| Formula | System | Functional | Remark | Result |
|---|---|---|---|---|
| cleavage of Si-O in Si(CF$_3$)(OH)$_2$-OSiH$_3$ by F⁻ in water, Si(CF$_3$)(OH)$_2$-OSiH$_3$ being a cluster model of either a low-k film or a silane monolayer | 3 extra explicit H2O, [etchant] = 1 M, associative pathway | r2SCAN-D4/SMD//B3LYP-D4 | this method missed its lab check; the change with temperature is unreliable | log10 of the per-bond transition state theory rate in s⁻¹ at 80 °C in 1 M etchant 2.8 |
| aqueous-phase oxidation of Si(GeH$_3$)$_3$-GeH$_3$ at its Si-Ge bond by a peracetic acid/HF mixture (SiGe cluster model) | microsolvated by 3 additional waters, 1 M etchant with its components preassociated, oxidation in a single step | ωB97M-V/C-PCM//B3LYP-D4 | this method missed its lab check; the change with temperature is unreliable; ωB97M-V's barriers for Ge and SiGe are far above those from measured etch rates | log10 of the Eyring rate constant per bond (s⁻¹) at 80 °C and 1 M preassociated etchant -7.8 |
| aqueous-phase Si-N cleavage by HF + H$_3$PO$_4$ in Si(NH$_2$)(OH)$_2$-NH$_2$ (SiN cluster model) | extra explicit H2O: 3, etchant: 1 mol/L, preassociated, mechanism: associative | LC-ωPBE-D3(BJ)/SMD//B3LYP-D4 | this method missed its lab check; the change with temperature is unreliable; ωB97M-V's Si-N barriers are far below those from measured etch rates | log10 of the Eyring rate constant per bond (s⁻¹) at 80 °C and 1 M preassociated etchant 2.4; log10 of the Eyring rate constant per bond (s⁻¹) at 160 °C and 1 M preassociated etchant 4.5 |
| the aqueous oxidation of the Si-H bond of Si(OSiH3)2(SiH3)-H (a cluster model of silicon's native oxide) by H2O2 with NH3 | 3 further explicit waters, etchant at 1 mol/L, its parts already together, multistep oxidation | PBE0-D3(BJ)/SMD//B3LYP-D4 | this method missed its lab check; the change with temperature is unreliable | log10 of the Eyring rate constant per bond (s⁻¹) at 80 °C and 1 M preassociated etchant 2.0 |
| the aqueous cleavage of the Si-H bond of SiH-H on an edge of a ten-atom cage cut from silicon and capped with H, as on a (100) face (a cluster model of silicon) by HF2⁻ with NH4⁺ | 3 further explicit waters, etchant at 1 mol/L, its parts already together, associative path | ωB97M-V/C-PCM//B3LYP-D4 | this method missed its lab check; the change with temperature is unreliable | log10 of the Eyring rate constant per bond (s⁻¹) at 80 °C and 1 M preassociated etchant -2.0 |
| solution-phase oxidation by HO$_2$⁻ of the Si–Si linkage in SiH$_2$(SiH$_3$)–SiH$_3$ (a cluster mimicking silicon, with water as solvent) | cluster-continuum, 1 added explicit waters, etchant at 1 M, stepwise oxidative path | r2SCAN-D4/SMD//B3LYP-D4 | this method missed its lab check; the change with temperature is unreliable; with so few waters the barrier may be far off | log10 of the per-bond transition state theory rate in s⁻¹ at 80 °C in 1 M etchant 7.8 |
| breaking of the silicon-oxygen (Si-O) bond of the SiGe model cluster Si(GeH$_3$)$_3$-OH by OH⁻ in water | 3 extra explicit H2O, [etchant] = 1 M, associative pathway | r2SCAN-D4/SMD//B3LYP-D4 | this method missed its lab check; the change with temperature is unreliable | log10 of the per-bond transition state theory rate in s⁻¹ at 80 °C in 1 M etchant 4.1 |
| F⁻-induced Si–O bond scission in the SiGe model cluster SiH(GeH$_3$)$_2$-OH in water | 3 extra explicit H2O, [etchant] = 1 M, associative pathway | ωB97M-V/C-PCM//B3LYP-D4 | this method missed its lab check; the change with temperature is unreliable; rough, as its top isn't a saddle | log10 of the per-bond transition state theory rate in s⁻¹ at 80 °C in 1 M etchant -1.4 |